Simulation summary

Crystal  Space group  Case  Theory  Remark  Result
the gas-phase dissociation W(CO)4(PH3)⁻ → W(CO)4⁻ + PH3  -  -  ωB97M-V//ωB97X-D3(BJ)  not checked against measurements  dissociation energy at 0 K 1.40 eV
the gas-phase reaction TiCp(OH)3 → TiCp(OH)2 + OH  -  -  PBE0-D3(BJ)  -  Ti-O distance to the leaving ligand in the reactant 1.840 Å; total Wiberg-Mayer bond order to the leaving ligand 0.93; relaxed force constant of the bond that breaks 315 N/m; Bader charge on the leaving ligand in the reactant -0.61 e; electronic dissociation energy to unrelaxed fragments 436 kJ/mol
amorphous SiO2 between Mo(110) electrodes with 1.8 more O per nm²  -  model's 2 Mo atoms bonded to ten Mo, one O and one Si in the electrode in a stack  PBEsol on r²SCAN geometries  atoms' shifts narrowly missed their lab check; one small model of the interface; the stack has a lower, rebuilt form  mean initial-state Mo 3d binding-energy shift (relative to the mean line inside the electrode) 0.10 eV; lowest initial-state Mo 3d binding-energy shift (relative to the mean line inside the electrode) 0.02 eV; highest initial-state Mo 3d binding-energy shift (relative to the mean line inside the electrode) 0.19 eV
hydrated C₃H₃N₂⁻ ion in solution  -  singlet; ligand, in any protonation state: pyrazole  ωB97M-V/SMD//B3LYP-D4 with no outer waters  -  intrinsic atomic orbital charge on the most negative donor atom -0.42 e
one Rh adatom on O/W(110) (θ_O = 0.5 ML, 2×1 order, O in threefold hollows)  -  -  r²SCAN+rVV10  this method missed its lab check on barriers; the adatom is metastable, as it's lower once it enters or rearranges the surface  hopping diffusion barrier in the easiest direction 1.024 eV; hopping diffusion barrier in the second easiest direction 1.730 eV
hydroxylated wurtzite ZnO(0001) surface with 5.6 OH per nm² in bridge sites  -  Zr atom (in Cl3Zr; bonded to 3 Cl, and to 2 O of the surface) of the adsorbed product of the step O-H* + ZrCl4 → O-ZrCl3* + HCl, coverage 0.92 per nm²  r²SCAN ΔSCF on r²SCAN+rVV10 geometries  not checked against measurements; the slab has an unscreened polarization field; the product may have lower forms; less sure for a transition metal in a compound  initial-state part of the Zr 3d5/2 shift (relative to Zr bonded to 4 Cl in gaseous ZrCl4) -3.57 eV
Si  Fd3̄m  ordered alloy with Ge on 1 of 16 Si sites, neutral Si15Ge cell of symmetry F-43m  GGA-PBEsol  -  mean lattice constant a (of the host's cell) 5.448 Å
polar orthorhombic (Pca21) HfO2 with Sn on 6.25% of the cation sites  -  stress-free, one quasi-random Hf30Sn2O64 cell, single domain, axis 1 the long one and 3 along the polarization as counted from fluorite  r²SCAN+rVV10  -  clamped-ion piezoelectric constant e33 0.60 C/m²; internal-strain part of the piezoelectric constant e33 -2.21 C/m²; clamped-ion elastic constant C33 453 GPa
pristine RuAl (110) facet  -  O atom (bonded to C and Si, and to Ru of the surface) of intact adsorbed Si(OEt)4, coverage 1.00 per nm²  PBEsol ΔSCF on r²SCAN+rVV10 geometries  not checked against measurements; at best metastable, as a reacted form is lower  core-level O 1s binding-energy shift (relative to O bonded to C and Si in gaseous Si(OEt)4, after adding the adsorbate-free surface's work function) -0.80 eV
bare (0001)-oriented cobalt surface  -  ordered monolayer of the thiol C4H10S (R-SH → RS* + ½ H2, R = butyl), 5.44 molecules per nm², 2 per cell  optB88-vdW on rev-vdW-DF2 geometries  not checked against measurements; uncertain by about 0.2 μB  change in the ferromagnetic slab's spin moment on coating -0.4 μB per molecule
quartz (SiO₂)  P3₂21  N dopant on an O site adjacent to a Ga dopant on a Si site, charge +1, spin 1/2, about C1 symmetry, nucleus: O with 2 Si at 1.59 to 1.63 Å, 2.72 Å from the atom with the most spin  r²SCAN on HSE06 geometries  -  quadrupole coupling eQVzz/h of ¹⁷O -5.07 MHz; net spin on the atom (in its Voronoi cell) 0.025 electrons
aqueous-phase reaction between HF and Si(OH)₃(OSiH₃) forming H₂O and SiF(OH)₂(OSiH₃)  -  undissociated molecules at 1 mol/L in pure water, no explicit solvent  DLPNO-CCSD(T)/CBS//B3LYP-D4 plus ωB97M-V/SMD solvation  checked against only a few measurements; the continuum hydrates HF too weakly  Gibbs energy of reaction at 25 °C -34.0 kJ/mol
alpha-Ga₂O₃  R3̄c  Y dopant on a Ga site  r²SCAN with HSE06 band edges  -  highest stable charge 1 e; lowest stable charge 0.00 e
the reaction Ti(C6H6)2(g) + 1/2 [Al(N(CH3)2)3]2(g) + 33/2 H2(g) → TiAl(s) + 3 CH3NCH2(g) + 12 CH4(g)  -  -  RPBE//rev-vdW-DF2  this method missed its lab check, putting depositions too far uphill  electronic reaction energy -11.32 eV; reaction free energy with each gas at 1 bar (200 °C) -8.82 eV; reaction free energy with each gas at 1 bar (300 °C) -8.76 eV; reaction free energy with each gas at 1 bar (400 °C) -8.64 eV
dissociation of adsorbed CH₃OH into adsorbed CH₂OH and H on CH₂CHCH₂-precovered Rh(111) (3.0 CH₂CHCH₂ per nm²)  -  1.01 nm² cell  r²SCAN+rVV10//rev-vdW-DF2  not checked against measurements; the slab's lower magnetic state isn't used  reaction energy (each species adsorbed separately) -0.26 eV
hydrogen-terminated (100) surface of Si₀.₅Ge₀.₅ in the 2×1 reconstruction, each dimer atom singly capped, following adsorption of 0.8 oxygen atoms per square nanometer  -  reaction H2O(g) → O(surface) + H2(g), 1.23 nm² cell  r²SCAN+rVV10  this method missed its lab check on metals; a rebuilt layer, which a real surface needn't reach; one random arrangement of the alloy  mean reaction energy (from zero up to this coverage) -1.14 eV